Calculated properties

* abstraction reaction Ta(CH3)3Cl2 + OH → Ta(CH2)(CH3)2Cl2 + H2O in the gas phase: ωB97M-V//ωB97X-D3(BJ) (remark: this method missed its lab check on activation energies) enthalpy of activation at 298 K (doublet pathway, from separated reactants) -34.6 kJ mol⁻¹
* gas-phase conversion of Pt(NH2)2F4 to Pt(NH2)3F3 via protonolysis by NH3 with release of HF: PBE0-D3(BJ)//ωB97X-D3(BJ) (remark: the same calculation in ωB97M-V missed its lab check on activation energies; spin-contaminated; a species has a lower, rearranged form; part of the path wasn't followed, so the barrier may be higher) enthalpy barrier at 298 K with respect to the free reactants on the singlet potential energy surface 65.8 kJ mol⁻¹
* protonolysis reaction Al(CH3)2Cl + CH3CH(CH3)OH → Al(CH3CH(CH3)O)(CH3)Cl + CH4 in the gas phase: CCSD(T)//ωB97X-D3(BJ) (remark: the same calculation in ωB97M-V missed its lab check on activation energies) enthalpy barrier at 298 K with respect to the free reactants on the singlet potential energy surface -24.5 kJ mol⁻¹
* abstraction reaction YCl3 + CH3 → YCl2 + CH3Cl in the gas phase: PW6B95-D3(BJ)//ωB97X-D3(BJ) (remark: the same calculation in ωB97M-V missed its lab check on activation energies; the saddle lies below the separated products) enthalpy of activation at 298 K (doublet pathway, from separated reactants) 116.0 kJ mol⁻¹